DFT results

Formula  Symmetry  System  Theory  N(E) within ~0.4 eV of EF [states/eV per atom]
Co3 Cu1 Pd2 Se8  R3m, no. 160  Bi at the Pd position (Bi(Pd)) (4-fold site), 1 in 4  DFT-r2SCAN  0.390
Cu1 O1  P42/mmc, no. 131  Pd at the Cu position (Pd(Cu)), 12.5% Pd  DFT-HSE06  0.354
Mo1 Pd1 Ta2  P4/mmm, no. 123  Sc at the Ta position (Sc(Ta)), 1 in 16  DFT-HSE06  0.617
Li3Au8  C2/m  -  OFR2  0.257